* niobium molybdenum aluminum carbide (Nb2MoAlC2) (P3m1), Vac(C)^{0} (site 4 of 4), 48-atom cell: DFT (r2SCAN) density of states within about 0.4 eV of the Fermi level 0.392 states/eV per atom
* indium iron fluoride (InFeF3) (Pm-3m), Hg(In), 1 in 8: DFT (LDA) density of states within about 0.4 eV of the Fermi level 0.670 states/eV per atom, spin polarisation near the Fermi level -99.95 %, net spin moment of the cell 33 μB, largest spin moment on one atom 3.739 μB
* Au5Ag2In6Sb2 (P1), Sn substituting for In (site 4 of 6), 1 in 12: v2-sregTM density of states within about 0.4 eV of the Fermi level 0.327 states/eV per atom
* Sc4RhPt2Pd intermetallic (R-3m): DFT-PBEsol density of states within about 0.4 eV of the Fermi level 0.622 states/eV per atom
* SnSi3C2Ge2 (Pm), In substituting for Sn (site 1 of 2), 1 in 4: hybrid DFT (HSE06) density of states within about 0.4 eV of the Fermi level 0.076 states/eV per atom
* zirconium zinc gallium carbide (Zr4ZnGaC2) (P-6m2), Ta(Zr) (site 1 of 2), 1 in 16: r2SCAN+D3(BJ)-ATM density of states within about 0.4 eV of the Fermi level 0.498 states/eV per atom
* BaIrGe (P4/nmm), As substituting for Ge, 1 in 16: DFT-PBEsol density of states within about 0.4 eV of the Fermi level 0.598 states/eV per atom
* Mg2Hf2Pt3 intermetallic (R-3m), Ta(Hf), 1 in 8: DFT (r2SCAN) density of states within about 0.4 eV of the Fermi level 0.443 states/eV per atom
* Ru5NiAl6 intermetallic (P4/mmm), Au(Ru) (site 2 of 3), 1 in 20: DFT (r2SCAN) density of states within about 0.4 eV of the Fermi level 0.557 states/eV per atom
* vanadium ruthenium silicide (V5Ru6Si) (Cmmm): DFT-PBEsol density of states within about 0.4 eV of the Fermi level 1.041 states/eV per atom, shear modulus (Hill average) 84.23 GPa, Young's modulus (Hill average) 229.5 GPa, Poisson's ratio (Hill average) 0.363, longitudinal speed of sound in a polycrystal 6.412 km/s, transverse speed of sound in a polycrystal 2.977 km/s
* titanium iridium silicide (Ti3Ir2Si3) (Cmcm), Ag(Ir), 1 in 12: HISS density of states within about 0.4 eV of the Fermi level 0.416 states/eV per atom
* Pt4NiCuAl9 intermetallic (P1), Vac(Al)^{0} (site 5 of 9), 45-atom cell: DFT (r2SCAN) density of states within about 0.4 eV of the Fermi level 0.453 states/eV per atom
* MgHf3Pd12 intermetallic (P4/mmm): DFT (r2SCAN) (remark: doubtful) density of states within about 0.4 eV of the Fermi level 0.357 states/eV per atom
* VHfTaC3 (P3m1), neutral Hf vacancy (site 1 of 2), 48-atom cell: rSCAN density of states within about 0.4 eV of the Fermi level 0.276 states/eV per atom
* HfZr2Pd intermetallic (P4/mmm): hybrid DFT (HSE06) density of states within about 0.4 eV of the Fermi level 0.785 states/eV per atom
* nickel copper selenide (Ni4CuSe8) (F-43m): r2SCAN+rVV10 density of states within about 0.4 eV of the Fermi level 0.552 states/eV per atom